Computed values

Ba4Nb14O23 in Cmmm / r2SCAN / number of 5p electrons per barium atom in filled states: 5.9 / centre of gravity of the occupied Ba 5p states with respect to the Fermi energy: -13.64 eV / number of 4d electrons per niobium atom in filled states: 3.3 / centre of gravity of the occupied Nb 4d states with respect to the Fermi energy: -3.85 eV / number of 2p electrons per oxygen atom in filled states: 4.9 / centre of gravity of the occupied O 2p states with respect to the Fermi energy: -5.70 eV
ZrAu6In in Pmm2, No. 25 / r2SCAN / ε′(633 nm): -1.2 / ε_2 at 633 nm: 21